Task: estimate the DFT (r2SCAN) result for PbZr5Te3Se (space group P3m1).
Answer: density 7.95 g/cm^3, energy above the convex hull of competing phases 79 meV atom⁻¹, cohesive energy 4.99 eV/atom and N(EF) 0.40 per eV per atom

Task: estimate the r2SCAN+rVV10 result for cubic perovskite potassium calcium chloride.
Answer: density 2.05 g/cm^3 and cohesive energy 3.98 eV/atom
Experimentally, KCaCl3 (chlorocalcite, Pnma) has a density of 2.155 g/cm³ (calculated from unit cell, X-ray).

Task: estimate the DFT (r2SCAN) result for KAu2In (space group Cmcm).
Answer: density 9.19 g/cm^3, cohesive energy 2.82 eV/atom and N(EF) 0.235 per eV per atom

Q: What does DFT (PBE) give for orthorhombic Co2HgO4 (space group Pmma)?
A: The density is 6.74 g/cm^3, the energy above the convex hull of competing phases is 7 meV atom⁻¹, the cohesive energy is 4.07 eV/atom and the N(EF) is 0.63 per eV per atom.